First-principles data

hybrid DFT (HSE06) gives Ca3La3AsP2S3 (Cm) a mean separation ⟨d⟩ between arsenic and its 6 closest neighbors of 2.969 Å and a mean separation ⟨d⟩ between phosphorus and its 6 closest neighbors of 2.931 Å.

DFT (r2SCAN) predicts that As$_2$PS$_3$Sc$_6$ (C2/m, No. 12) has a mean separation ⟨d⟩ between arsenic and its 6 closest neighbors of 2.673 Å and a mean separation ⟨d⟩ between phosphorus and its 6 closest neighbors of 2.611 Å.

DFT (r2SCAN) predicts that Sc4BiAs2Te (Cmmm) has a mean separation ⟨d⟩ between arsenic and its 6 closest neighbors of 2.861 Å.

DFT (r2SCAN) gives AlAs$_2$Ga$_2$Sb (C222, No. 21) a mean separation ⟨d⟩ between arsenic and its 6 closest neighbors of 2.775 Å.

DFT (r2SCAN) predicts that Mg2Hf2As3P (Pm) has a mean separation ⟨d⟩ between arsenic and its 6 closest neighbors of 2.729 Å and a mean separation ⟨d⟩ between phosphorus and its 6 closest neighbors of 2.685 Å.